- InGaAs2 (Amm2), (110) surface, 8.7 Å film: PBEsol work function Φ 4.35 eV
- ordered Hf0.5Ti0.5NiSi(100) slab (No. 31), 5.5 Å film: PBEsol work function Φ 4.50 eV
- SrPd4Bi2(001) slab (No. 136), 10.9 Å film: r2SCAN+SOC work function Φ 3.82 eV
- Co2PtNi8(001) slab (No. 12), 5.4 Å film: PBEsol+SOC work function Φ 4.41 eV
- Y4PdZn2Al, film, in (10-10) orientation,, about 7 Å thick ({211} on the underlying cubic axes), with Ga for the outermost Al: PBEsol work function Φ 3.25 eV
- Pt4NiCu5, film, in (100) orientation,, about 13 Å thick (on the ordered crystal's own axes), with Ru for the outermost Cu: HSE06 (remark: doubtful) work function Φ 4.48 eV
- HfVS2Se2, neutral Se vacancy in a sheet, 36-atom cell: LDA (remark: doubtful) work function Φ 5.39 eV
- Co2NiSi3, film, in (11-20) orientation,, about 8 Å thick ({110} on the underlying cubic axes), with Mn for the outermost Co: r2SCAN-L work function Φ 4.71 eV
- ordered W0.5Mo0.5Ru3(10-11) slab (No. 164), 8.3 Å film: r2SCAN+SOC work function Φ 4.77 eV
- Zr4Ru(100) slab (No. 87), 11.7 Å film: HSEsol work function Φ 3.66 eV
- NbNi2(001) slab (No. 139), 7.8 Å film: PBEsol work function Φ 5.12 eV
- pyrite-type GeN2 (Pa-3), (110) surface, 5.0 Å film: LDA work function Φ 5.33 eV
- ZrCo2P2 (I4/mmm), (100) surface, 3.7 Å film: LDA work function Φ 4.81 eV
- Au3In4Sb2(010) slab (No. 71), 9.4 Å film: HISS work function Φ 4.60 eV
- La5CS4 (I4/m), (110) surface, 12.9 Å film: r²SCAN work function Φ 2.23 eV
- TiNb2(101) slab (No. 139), 12.4 Å film: PBEsol work function Φ 3.66 eV
- ZrIr2Si, film, in (001) orientation,, about 10 Å thick (on the ordered crystal's own axes), with Co for the outermost Ir: MS-PBEl work function Φ 3.79 eV
- Ru2AuAl3(110) slab (No. 123), 4.3 Å film: r²SCAN work function Φ 4.72 eV
- ZrTa2N(100) slab (No. 129), 9.9 Å film: HSE06 work function Φ 3.48 eV
- CaFeNiAs2(100) slab (No. 119), 4.0 Å film: r²SCAN (remark: not the ground state) work function Φ 4.77 eV
- TiCoAgAl(110) slab (No. 99), 8.0 Å film: PBEsol work function Φ 4.29 eV
- Co3Al4(0001) slab (No. 166), 19.2 Å film: HSE03 work function Φ 4.41 eV
- RuNi4Al5(101) slab (No. 123), 11.4 Å film: HSE06 work function Φ 4.39 eV
- NbMoSe4, neutral Mo vacancy in a sheet, 36-atom cell: r²SCAN work function Φ 5.61 eV